Simulation summary

At the r2SCAN+U level, Al1 Ce2 O6 V1 (P21/c, monoclinic) shows an E(lowest non-altermagnetic order) − E(lowest altermagnetic order) of -4.0 meV per magnetic atom. According to r²SCAN, Fe1 Mn2 O6 Sb1 (Pc, monoclinic) has an E(lowest non-altermagnetic order) − E(lowest altermagnetic order) of -3.7 meV per magnetic atom. According to r2SCAN+U, pyrochlore Lu2V2O7 (Fd-3m) has an E(lowest non-altermagnetic order) − E(lowest altermagnetic order) of -14.4 meV per magnetic atom. According to r²SCAN, CaCoN (P42/mmc) has an E(lowest non-altermagnetic order) − E(lowest altermagnetic order) of -334.3 meV per magnetic atom. At the r2SCAN+U level, Bi2VO5 (Ama2) shows an E(lowest non-altermagnetic order) − E(lowest altermagnetic order) of -33.9 meV per magnetic atom. At the r2SCAN+U level, B1 Mn2 O4 (P21/c, monoclinic) shows an E(lowest non-altermagnetic order) − E(lowest altermagnetic order) of -11.8 meV per magnetic atom. According to r2SCAN+U, CrGeO4 (I41md) has an E(lowest non-altermagnetic order) − E(lowest altermagnetic order) of -97.7 meV per magnetic atom. According to r2SCAN+U, Mo2 O6 V1 (P42/mnm, tetragonal) has an E(lowest non-altermagnetic order) − E(lowest altermagnetic order) of -17.0 meV per magnetic atom.